Calculated properties

r2SCAN run on Na3AgS2 (Ibam) finished: root-mean-square displacement of Na along one axis at 0 K = 0.071 angstrom, root-mean-square displacement of Ag along one axis at 0 K = 0.054 angstrom, root-mean-square displacement of S along one axis at 0 K = 0.057 angstrom
r2SCAN+U run on FeMgGeO₄ (Imma) finished: root-mean-square displacement of Mg along one axis at 298 K = 0.070 angstrom, root-mean-square displacement of Fe along one axis at 298 K = 0.066 angstrom, root-mean-square displacement of Ge along one axis at 298 K = 0.056 angstrom, root-mean-square displacement of O along one axis at 298 K = 0.070 angstrom